Calculated properties

metal-insulator-metal stack of monoclinic (010) HfO2 with (001) TiN electrodes, model's 23 Ti atoms bonded to five N and one O in the electrode in a stack | PBEsol on r2SCAN geometries (remark: atoms' shifts narrowly missed their lab check; one small model of the interface; the stack has a lower, rebuilt form) | mean initial-state Ti 2p binding energy shift relative to the electrode-interior average: 0.13 eV | Ti 2p ΔBE (initial state, min) vs. the electrode-interior average: 0.00 eV | maximum Ti 2p initial-state CLS with respect to the average line position in the electrode interior: 0.49 eV
monoclinic HfO2(001) between Ti3AlC(001) electrodes, model's 12 Ti atoms bonded to four Al, one C and one O in the electrode in a stack | PBEsol on r2SCAN geometries (remark: atoms' shifts narrowly missed their lab check; one small model of the interface; the stack's own moments are left out) | mean initial-state Ti 2p binding energy shift relative to the electrode-interior average: 0.41 eV | Ti 2p ΔBE (initial state, min) vs. the electrode-interior average: 0.25 eV | maximum Ti 2p initial-state CLS with respect to the average line position in the electrode interior: 0.53 eV